Cl diffusion along the Σ9 (114)[1-10] symmetric tilt grain boundary in fcc Rh by r²SCAN (remark: this method missed its lab check) → migration energy of the Cl–vacancy pair on Rh sites along [1-10] 1.51 eV, migration energy of the Cl–vacancy pair on Rh sites along [22-1] 1.89 eV, Cl interstitial(cy) migration barrier along [1-10] 0.92 eV